Calculated properties

crystal & symmetry & theory & result \\
\hline
Mo2Ga3Al4 & C2/m & r2SCAN & interband contribution to ε$_{2}$ at 3 eV 24; interband contribution to ε$_{2}$ at 5 eV 18 \\
Bi$_{2}$Pd$_{7}$Y & I4/mmm & r2SCAN & interband contribution to ε$_{2}$ at 0.5 eV 48; interband contribution to ε$_{2}$ at 0.75 eV 63; interband contribution to ε$_{2}$ at 1 eV 28; interband contribution to ε$_{2}$ at 1.25 eV 25; interband contribution to ε$_{2}$ at 1.5 eV 25; interband contribution to ε$_{2}$ at 2 eV 25 \\
Au$_{4}$Mg$_{3}$Pd & P4/mmm & r2SCAN & interband contribution to ε$_{2}$ at 0.5 eV 111; interband contribution to ε$_{2}$ at 0.75 eV 55; interband contribution to ε$_{2}$ at 1 eV 22; interband contribution to ε$_{2}$ at 1.25 eV 15; interband contribution to ε$_{2}$ at 1.5 eV 15; interband contribution to ε$_{2}$ at 2 eV 9.6 \\
P$_{2}$Pt$_{3}$ & C2/c & r2SCAN & interband contribution to ε$_{2}$ at 3 eV 15; interband contribution to ε$_{2}$ at 5 eV 9.4 \\
FeIr$_{3}$ & P4/mmm & r2SCAN & interband contribution to ε$_{2}$ at 0.5 eV 165; interband contribution to ε$_{2}$ at 0.75 eV 104; interband contribution to ε$_{2}$ at 1 eV 82; interband contribution to ε$_{2}$ at 1.25 eV 68; interband contribution to ε$_{2}$ at 1.5 eV 54; interband contribution to ε$_{2}$ at 2 eV 37 \\
Ba$_{3}$Ge$_{4}$Mg$_{4}$ & Immm & r2SCAN & interband contribution to ε$_{2}$ at 0.5 eV 2.3; interband contribution to ε$_{2}$ at 0.75 eV 5.5; interband contribution to ε$_{2}$ at 1 eV 6.8; interband contribution to ε$_{2}$ at 1.25 eV 11; interband contribution to ε$_{2}$ at 1.5 eV 14; interband contribution to ε$_{2}$ at 2 eV 21 \\
Ce$_{3}$Tl & Pm$\bar{3}$m & r2SCAN & interband contribution to ε$_{2}$ at 0.5 eV 65; interband contribution to ε$_{2}$ at 0.75 eV 64; interband contribution to ε$_{2}$ at 1 eV 61; interband contribution to ε$_{2}$ at 1.25 eV 44; interband contribution to ε$_{2}$ at 1.5 eV 33; interband contribution to ε$_{2}$ at 2 eV 25 \\
Cr$_{2}$NiRh & P4/mmm & r2SCAN & interband contribution to ε$_{2}$ at 0.5 eV 65; interband contribution to ε$_{2}$ at 0.75 eV 58; interband contribution to ε$_{2}$ at 1 eV 42; interband contribution to ε$_{2}$ at 1.25 eV 48; interband contribution to ε$_{2}$ at 1.5 eV 28; interband contribution to ε$_{2}$ at 2 eV 25 \\
ordered IrGe$_{0.5}$Si$_{0.5}$ & Pmn2$_{1}$ & r2SCAN & interband contribution to ε$_{2}$ at 0.5 eV 17; interband contribution to ε$_{2}$ at 0.75 eV 11; interband contribution to ε$_{2}$ at 1 eV 9.8; interband contribution to ε$_{2}$ at 1.25 eV 8.8; interband contribution to ε$_{2}$ at 1.5 eV 9.2; interband contribution to ε$_{2}$ at 2 eV 9.2 \\
C$_{2}$SbSc$_{4}$Si & P$\bar{6}$m2 & r2SCAN & interband contribution to ε$_{2}$ at 3 eV 9.1; interband contribution to ε$_{2}$ at 5 eV 8.2 \\
Ag$_{3}$Ba$_{2}$Pd & Fmmm & r2SCAN & interband contribution to ε$_{2}$ at 0.5 eV 11; interband contribution to ε$_{2}$ at 0.75 eV 12; interband contribution to ε$_{2}$ at 1 eV 15; interband contribution to ε$_{2}$ at 1.25 eV 19; interband contribution to ε$_{2}$ at 1.5 eV 17; interband contribution to ε$_{2}$ at 2 eV 12 \\
AcOsSi$_{2}$ & P2$_{1}$/m & r2SCAN & interband contribution to ε$_{2}$ at 0.5 eV 27; interband contribution to ε$_{2}$ at 0.75 eV 24; interband contribution to ε$_{2}$ at 1 eV 19; interband contribution to ε$_{2}$ at 1.25 eV 16; interband contribution to ε$_{2}$ at 1.5 eV 17; interband contribution to ε$_{2}$ at 2 eV 15 \\